Computed values

C7H8N4S [P21] was studied in r2SCAN+rVV10 shifted to the HSE06 gap, where its onset of direct absorption at 1 per μm equals 3.77 eV, its calculated onset above band gap equals 0.32 eV, its onset of direct absorption at 10 per μm equals 3.87 eV, its direct absorption at 589 nm equals 0.00 per μm and its efficiency of an ideal solar cell 0.5 μm thick by direct absorption equals 0.3 %.

C2H7N4O5PZn [P21/c] was studied in r2SCAN+rVV10 shifted to the HSE06 gap, where its onset of direct absorption at 1 per μm equals 6.20 eV, its calculated onset above band gap equals 0.01 eV, its onset of direct absorption at 10 per μm equals 6.47 eV, its direct absorption at 589 nm equals 0.00 per μm and its efficiency of an ideal solar cell 0.5 μm thick by direct absorption equals 0.0 %.

Within r2SCAN shifted to the HSE06 gap, monoclinic Al2Rb2P2O [C2/m, No. 12] is found to have an onset of direct absorption at 1 per μm of 3.32 eV, a calculated onset above band gap of 0.44 eV, an onset of direct absorption at 10 per μm of 3.89 eV, a direct absorption at 589 nm of 0.00 per μm and an efficiency of an ideal solar cell 0.5 μm thick by direct absorption of 2.3 %.

Within r2SCAN+rVV10 shifted to the HSE06 gap, ScOBr [Pmmn] is found to have an onset of direct absorption at 1 per μm of 5.11 eV, a calculated onset above band gap of 0.30 eV, an onset of direct absorption at 10 per μm of 5.30 eV, a direct absorption at 589 nm of 0.00 per μm and an efficiency of an ideal solar cell 0.5 μm thick by direct absorption of 0.0 %.